* Si vacancy with added 4 H near the interface of SiO2 on the polar faces of 4H-SiC, 0.7 Å deep in 4H-SiC, interface 1, Si-face (0001) 4H-SiC/SiO2: TASK (remark: one site in one model; one charge is only metastable; the defect moves or rebonds away from this site; includes a wider rearrangement of the stack; its depth differs with its charge; the same calculation in HSE06 missed its lab check) thermodynamic transition level ε(+4/+3) relative to the 4H-SiC valence band maximum -0.26 eV, thermodynamic transition level ε(+4/0) relative to the 4H-SiC valence band maximum -1.58 eV
* V_Si near the Al2O3/4H-SiC(0001) interface, z = 3.3 Å on the 4H-SiC side of interface 1 (Si-face (0001) 4H-SiC against Al2O3), bonded to 4 C atoms: TASK (remark: one site in one model; a metastable level in HSE06; the defect moves or rebonds away from this site; the same calculation in HSE06 missed its lab check) thermodynamic transition level ε(+1/0) relative to the 4H-SiC valence band maximum 1.86 eV, thermodynamic transition level ε(0/-1) relative to the 4H-SiC valence band maximum 1.15 eV